DFT results

Compound & Space group & Functional & Result \\
\hline
VMoCoPt intermetallic & #47 & r2SCAN meta-GGA & single-crystal elastic constant C44 168 GPa; single-crystal elastic constant C55 169 GPa; single-crystal elastic constant C66 183 GPa \\
VRuIr intermetallic & #63 & r2SCAN meta-GGA & CIELAB lightness L* 84; a* (CIELAB colour) 1; color parameter b* -2; CIELAB chroma 3 \\
YMg$_3$Ru intermetallic & #11 & r2SCAN meta-GGA & free-carrier plasma energy without interband screening 3.36 eV; smallest principal value of unscreened ħω_p 2.95 eV; lowest plasmon energy 9.89 eV; Q$_{LSP}$ (−ε′/ε″) at 633 nm 0.34; total solar absorptance of an opaque surface 35 %; VLT (10 nm film) 27 % \\
AgCuHgSnTe$_4$ & #82 & r2SCAN+rVV10 & bulk modulus B$_0$ 48 GPa \\
Fe$_3$ZnAl$_4$ intermetallic & #123 & r2SCAN meta-GGA & nearest-neighbour bond length d(Fe–Al) 2.61 Å; nearest-neighbour bond length d(Fe–Zn) 2.65 Å \\
cubic Laves phase LaRu$_2$ & - & r2SCAN meta-GGA & Im ε$_{inter}$ at ħω = 3 eV 19; Im ε$_{inter}$ at ħω = 5 eV 9.9 \\
Zn2TiO4 & Imma & r2SCAN meta-GGA & density-of-states mass of conduction electrons 1.1 m_e; effective density of states for electrons at T = 300 K 2.9e+19 per cm³; energy offset of the second conduction band from the first 0.69 eV; hole effective mass 1.5 m_e; m$_h$* (DOS) 1.7 m_e; effective density of states in the valence band at 300 K 5.8e+19 per cm³ \\
rubidium platinum aluminum oxide (RbPt$_3$AlO$_8$) & #8 & r2SCAN meta-GGA & m$_h$ at 19° to [100] 1.8 m_e; hole eff. mass (b direction) 3.2 m_e; valence-band hole effective mass at an angle of 19° to the reciprocal axis c* 6.1 m_e \\